| crystal | space group | system | method | result |
|---|---|---|---|---|
| AsNaSe$_{2}$ | Pc | (110) facet | r2SCAN+rVV10 | specific surface energy 0.30 J m-2 |
| Ag$_{2}$O$_{4}$RuZn | P-1 | - | r²SCAN | formation energy from the elements -0.90 eV per atom |
| GaInO$_{2}$ | P2$_{1}$/m | - | r²SCAN | net magnetic moment μ 0.00 μB/atom |
| MgMn$_{6}$O$_{12}$ | Cc | - | PBEsol+DMFT at 600 K | relative DMFT spectral weight of the magnetic ions at the poorer gap edge (taken as 0 for no gap or a gap set by a wide band) 24 % |
| Cr$_{2}$Ge$_{3}$Sn$_{2}$Ti$_{4}$ | Ibam | double counting: fixed, bands: pbesol, kelvin: 600 | PBEsol+DMFT at 600 K with a fixed double counting | relative DMFT spectral weight of the magnetic ions at the poorer gap edge (taken as 0 for no gap or a gap set by a wide band) 0.00 % |
| O$_{2}$ScSr | P2$_{1}$/m | - | r²SCAN | average volume per atom 20.0 Å3/atom |
| AgScS2 | I41md | (101) surface | r²SCAN | specific surface energy 0.38 J m-2 |
| B$_{13}$NiY$_{7}$ | P-6 | - | r²SCAN | density ρ 5.18 g/cm³; decomposition energy ΔE$_{d}$ (compound minus competing phases) 64 meV per atom; E$_{coh}$ 5.98 eV per atom; N(E$_{F}$) 0.49 per eV per atom |